ωB97M-V//ωB97X-D3(BJ) run on gaseous Ge2H6, name: digermane finished: Ge(4p) character of the hole left by vertical ionisation = 70 %, H(1s) character of the hole left by vertical ionisation = 24 %, contribution from outside the free atoms' occupied shells to the orbital emptied by vertical ionisation = 5 %, root-mean-square radius of the orbital emptied on vertical ionisation = 1.9 Å
HSE06 + transition-state theory with a kT/h prefactor run on Si dangling bond with two Ge back bonds and one Si back bond near the interface between a HfO2/SiO2 stack and Si0.75Ge0.25(001) strained to the Si lattice constant, 0.6 Å into the Si0.75Ge0.25 from interface 4, the lower (001) face of Si0.75Ge0.25 against SiO2, total charge 0, reaction: Si-H + HF → Si-F + H2 (remark: one path at one site in one model; not checked against measurements) finished: log10(kf/s⁻¹) with zero-point energy correction at 125 °C = -7.5, log10(kf/s⁻¹) with zero-point energy correction at 400 °C = 1.0
r²SCAN with semicore states run on amorphous In-Ga-Zn oxide (In:Ga:Zn = 5:1:6), O atom (bonded to 3 In and 1 Zn at 1.96 to 2.54 Å), defect-free, quenched sample 2 (remark: such values missed their lab check; a learned potential made the glass) finished: C_Q(¹⁷O) = -2.71 MHz
r2SCAN run on Ce-doped o-HfO2 (Pca2₁) at 12.5% cation substitution with clustered dopants, zero stress, Hf28Ce4O64 supercell, single domain, axis 1 ∥ long axis, axis 3 ∥ P (fluorite reference) (remark: not checked against measurements) finished: elastic constant C44 = 90 GPa, elastic constant C55 = 81 GPa, elastic constant C66 = 119 GPa
detailed balance with unit sticking on optB88-vdW//rev-vdW-DF2 run on HI adsorbed on Al/Ni-terminated NiAl(110) (remark: the same calculation in rev-vdW-DF2 missed its lab check on binding energies; some starts fell apart, so it may be short-lived) finished: base-10 logarithm of the desorption rate constant in s⁻¹ at 200 °C = 9.8, base-10 logarithm of the desorption rate constant in s⁻¹ at 300 °C = 10.5, base-10 logarithm of the desorption rate constant in s⁻¹ at 400 °C = 10.9
LAK on r²SCAN geometries run on indium zinc oxide (amorphous, 1 In per 3 Zn), O atom (bonded to 1 In and 3 Zn; 3.63 Å from the defect) at interstitial H (charge -1; as H on metal; nearest metals Zn at 1.6 Å, Zn at 1.9 Å, In at 2.7 Å, Zn at 2.9 Å and Zn at 2.9 Å) (remark: such values missed their lab check; a learned potential made the glass; usually not the lowest form at this charge; includes a lasting rearrangement of the glass) finished: C_Q(¹⁷O) = 3.35 MHz
a collision-limit estimate on r²SCAN-D4//PBE0-D3(BJ) run on gas-phase reaction Mn(iPr-fmd)2 → Mn(iPr-fmd) + iPr-fmd, iPr-fmd: N,N'-diisopropylformamidinato (remark: not checked against measurements) finished: log10 of an upper bound on the high-pressure rate constant in s⁻¹ at 200 °C = -20.3, log10 of an upper bound on the high-pressure rate constant in s⁻¹ at 300 °C = -13.1, log10 of an upper bound on the high-pressure rate constant in s⁻¹ at 400 °C = -8.0
r²SCAN+rVV10 run on (Zn, Hf) co-doped layered hexagonal GaN with 8.33% Zn and 8.33% Hf on the cation sites, layers held flat, cell and ions relaxed to zero stress, single Ga40Zn4Hf4N48 SQS cell finished: effective coordination number (ECN) of Ga = 3.6, average bond length of Ga = 1.948 Å, effective coordination number (ECN) of Zn = 3.4, average bond length of Zn = 2.012 Å, effective coordination number (ECN) of Hf = 4.4, average bond length of Hf = 2.073 Å
LAK + Boltzmann transport with a constant mean free path run on SrPtIn (Pnma), r2SCAN structure, axes b < a < c (remark: the same calculation in r2SCAN missed its lab check; so anisotropic that a polycrystal's value can lie far from the mean) finished: low-field Hall coefficient R0 for H ∥ a at T = 295 K = 3.58 ×10⁻¹⁰ m³/C, ordinary RH (B ∥ b, B → 0, 295 K) = -5.09 ×10⁻¹⁰ m³/C, low-field ordinary Hall coefficient RH at 295 K for B ∥ c = 2.99 ×10⁻¹⁰ m³/C, orientation-averaged normal Hall coefficient at 295 K (low field, negative for n-type conduction) = 0.494 ×10⁻¹⁰ m³/C
ωB97M-V//r²SCAN+rVV10 run on SiI4 adsorbate on non-crystalline SiO2 with an areal density of 4.1 OH groups per nm², coverage 0.69 × 10¹⁴ cm⁻², molecular state (remark: the same calculation in r2SCAN+rVV10 missed its lab check; one small patch, and a learned potential made the glass; the surface is metastable, as it has a lower form) finished: adsorption energy (negative if bound) = -0.89 eV
HSE06 run on Cr on Mo's site beside O on S's site in free-standing monolayer 2H-MoS2 (remark: a hybrid suits the metal reservoir poorly; a lower bound, as the guest's own compounds aren't counted; not checked against measurements) finished: energy of formation of the uncharged defect in molybdenum-rich conditions, with chromium referred to body-centred cubic Cr and oxygen to gaseous O2 = -0.64 eV, energy of formation of the uncharged defect in sulfur-rich conditions, with chromium referred to body-centred cubic Cr and oxygen to gaseous O2 = -2.10 eV
optB88-vdW//rev-vdW-DF2 run on CNC(CH3)NCHO adsorbed on Ir(111) (remark: the same calculation in rev-vdW-DF2 missed its lab check) finished: formation energy ΔEf with respect to gaseous CH4, NH3, H2O and H2 = 4.51 eV